Simulation summary

According to rev-vdW-DF2, a (11-20) slab of Au1 Pd3 Sn6 (R-3m, #166) (8.8 Å film) (remark: doubtful: it includes the strain energy of another functional's geometry) has a surface energy of 0.76 J/m².
According to DFT (PBEsol), the (110) surface of MgLaSi2 (I41/amd) (4.5 Å film) has a surface energy of 1.15 J/m².
At the DFT-LDA level, a (100) slab of Ca1 Ge2 Rh2 (I4/mmm, #139) (8.2 Å film) (remark: doubtful: it includes the strain energy of another functional's geometry) shows a surface energy of 1.69 J/m².
According to DFT-LDA, the (110) surface of GaAsO4 (C2221) (10.0 Å film) (remark: doubtful: it includes the strain energy of another functional's geometry) has a surface energy of 0.57 J/m².
According to DFT (PBEsol), a (010) slab of NiV2O6 (nickel(II) metavanadate) (Amm2, #38) (10.7 Å film) has a surface energy of 0.36 J/m².
According to r2SCAN meta-GGA, the (010) surface of Ga5P4Sb (Cm) (3.9 Å film) has a surface energy of 0.60 J/m².
According to r2SCAN+rVV10, a (010) slab of Co1 Ta5 (Cmmm, #65) (13.3 Å film) has a surface energy of 3.00 J/m².
At the MS-B86bl level, a (100) slab of Cu1 P2 Zr1 (P4/nmm, #129) (5.3 Å film) (remark: doubtful: it includes the strain energy of another functional's geometry) shows a surface energy of 1.36 J/m².
At the N12 level, the (100) surface of FePt3 (I4/mmm) (3.9 Å film) (remark: doubtful: it includes the strain energy of another functional's geometry) shows a surface energy of 2.16 J/m².
According to vdW-DF2, the (110) surface of RhPtNi2 (P4mm) (5.7 Å film) (remark: doubtful: it includes the strain energy of another functional's geometry) has a surface energy of 1.63 J/m².
At the optB88-vdW level, a (100) slab of Au2 Ga1 La1 Sn1 (P4/nmm, #129) (4.5 Å film) (remark: doubtful: it includes the strain energy of another functional's geometry) shows a surface energy of 1.09 J/m².
According to DFT (PBEsol), the (010) surface of PrRuSi2 (P21/m) (4.1 Å film) has a surface energy of 1.56 J/m².
At the MEAM (force field) level, a (100) slab of Ni3 V1 (Pmmn, #59) (4.0 Å film) shows a surface energy of 2.00 J/m².
According to HSE06 hybrid DFT, a (10-10) slab of CsMgI3 (cesium magnesium triiodide) (P63/mmc, #194) (14.1 Å film) has a surface energy of 0.06 J/m².
At the r2SCAN+SOC level, a (100) slab of Pt4 Rh3 Ru2 (C2/m, #12) (16.4 Å film) (remark: doubtful: it includes the strain energy of another functional's geometry) shows a surface energy of 2.90 J/m².
According to DFT-LDA, a (100) slab of Co1 Ni1 Si4 (Pmmn, #59) (7.5 Å film) (remark: doubtful: it includes the strain energy of another functional's geometry) has a surface energy of 1.93 J/m².